At the r2SCAN level, tetragonal EuCu$_2$Sb$_2$ (space group No. 129) shows a PDOS(E$_F$) of europium 5d orbitals per eV per atom of Eu of 0.19, a PDOS(E$_F$) of europium 4f orbitals per eV per atom of Eu of 0.64, a PDOS(E$_F$) of copper 3d orbitals per eV per atom of Cu of 0.11, a PDOS(E$_F$) of antimony 5s orbitals per eV per atom of Sb of 0.037 and a PDOS(E$_F$) of antimony 5p orbitals per eV per atom of Sb of 0.40.
According to r2SCAN, alpha-BiB$_3$O$_6$ has an electric field gradient V$_{zz}$ at Bi of -54.2 ×10²¹ V/m², an EFG asymmetry (Bi) of 0.67, a magnitude of C$_Q$(Bi) of 553 MHz and a highest nuclear quadrupole resonance frequency of bismuth of 88.7 MHz.
At the r2SCAN level, BaRhZn2Ge (space group P4/mmm) shows a PDOS(E$_F$) of barium 5d orbitals per eV per atom of Ba of 1.26, a PDOS(E$_F$) of rhodium 4d orbitals per eV per atom of Rh of 0.66, a PDOS(E$_F$) of zinc 3d orbitals per eV per atom of Zn of 0.007, a PDOS(E$_F$) of germanium 4s orbitals per eV per atom of Ge of 0.014 and a PDOS(E$_F$) of germanium 4p orbitals per eV per atom of Ge of 0.59.
According to r2SCAN, tetragonal Pt$_2$AgZn$_2$ (space group No. 127) has a formation enthalpy of -0.42 eV/atom.
At the r2SCAN shifted to the HSE06 gap level, triclinic ordered Hf$_{0.25}$Zr$_{0.75}$O$_2$ (space group No. 2) shows an energy at which direct absorption first reaches 1 per micrometre of 5.36 eV, a computed offset of the absorption onset above the band gap of 0.07 eV, an energy at which direct absorption first reaches 10 per micrometre of 6.12 eV, a linear absorption coefficient (direct transitions, 589 nm) of 0.00 per μm and an ideal PCE at 0.5 μm absorber thickness (direct transitions only) of 0.0 %.
At the r2SCAN level, monoclinic Sc$_3$Au$_2$Zn$_4$ (space group No. 12) shows an abs. cross section per particle volume (small sphere in water, 400–700 nm) of 22 μm²/μm³ and an abs. cross section per particle volume (small sphere in water, 700–1350 nm) of 6.1 μm²/μm³.
At the r2SCAN level, tetragonal La$_2$PdAu$_3$As$_4$ (space group No. 115) shows a PDOS(E$_F$) of lanthanum 5d orbitals per eV per atom of La of 0.27, a PDOS(E$_F$) of lanthanum 4f orbitals per eV per atom of La of 0.11, a PDOS(E$_F$) of palladium 4d orbitals per eV per atom of Pd of 0.22, a PDOS(E$_F$) of gold 5d orbitals per eV per atom of Au of 0.12, a PDOS(E$_F$) of arsenic 4s orbitals per eV per atom of As of 0.023 and a PDOS(E$_F$) of arsenic 4p orbitals per eV per atom of As of 0.35.
According to r2SCAN, CuPO3 (space group R-3) has an energy separation between the two highest valence bands of 0.00 eV.